Calculated properties

GGA-PBEsol predicts that Al6PAs4Sb (P3m1) has a mh* (harmonic average over directions) of 0.283 m_0, a Hill shear modulus of 36.67 GPa, a polycrystalline Young's modulus (Hill) of 93.65 GPa, an elastic stiffness constant C11 of 123.9 GPa and an elastic stiffness constant C12 of 48.00 GPa. HLE17 predicts that In2CaSe4 (I422) has a mh* (harmonic average over directions) of 0.792 m_0. MS1 predicts that HgNaCsSe2 (I-4m2) has a mh* (harmonic average over directions) of 0.473 m_0. DFT-LDA predicts that Zn3CaO4 (Pm-3m) has a mh* (harmonic average over directions) of 0.805 m_0, a Hill shear modulus of 85.00 GPa, a polycrystalline Young's modulus (Hill) of 219.8 GPa, a highest Γ-point phonon frequency of the simulation cell of 607.5 cm-1, a VRH Poisson's ratio of 0.293 and a longitudinal sound velocity vl (polycrystalline) of 6.922 km/s. r²SCAN predicts that B3AlP2Sb2 (P3m1) (remark: doubtful: the gap is so narrow that the bands may be inverted) has a mh* (harmonic average over directions) of 0.303 m_0. vdW-DF3-opt2 predicts that Al6As5Sb (P3m1) has a mh* (harmonic average over directions) of 0.280 m_0. HLE16 gives B2CS (I-42d) a mh* (harmonic average over directions) of 0.366 m_0. DFT-LDA predicts that Mg2Ca2Se3S (Amm2) has a mh* (harmonic average over directions) of 0.383 m_0 and a highest Γ-point phonon frequency of the simulation cell of 355.4 cm-1. mBJ predicts that TiHfMg2O6 (R3) (remark: doubtful) has a mh* (harmonic average over directions) of 3.485 m_0. mTASK gives GaAl2As2Bi (Cm) a mh* (harmonic average over directions) of 0.291 m_0. MVS predicts that Sc2SrBaTe6 (Cm) (remark: doubtful) has a mh* (harmonic average over directions) of 0.572 m_0. OFR2 gives Al3InPSb3 (Pmm2) a mh* (harmonic average over directions) of 0.185 m_0. r2SCAN+D3(BJ) predicts that Al5P3As2 (Imm2) has a mh* (harmonic average over directions) of 0.371 m_0. r²SCAN predicts that Sr2WMoO8 (I-4) has a mh* (harmonic average over directions) of 2.545 m_0 and a highest Γ-point phonon frequency of the simulation cell of 933.6 cm-1. rVV10 gives BiSeI (C2/m) a mh* (harmonic average over directions) of 0.649 m_0, a Hill shear modulus of 8.32 GPa, a polycrystalline Young's modulus (Hill) of 22.25 GPa and a VRH Poisson's ratio of 0.337. TASK gives In5P2Sb3 (I-4m2) a mh* (harmonic average over directions) of 0.086 m_0.